Sr2Pd5P2 (P4/mmm) / HSE06 hybrid DFT / density of electronic states g(E) within roughly 0.4 eV on either side of the Fermi level: 0.288 states/eV per atom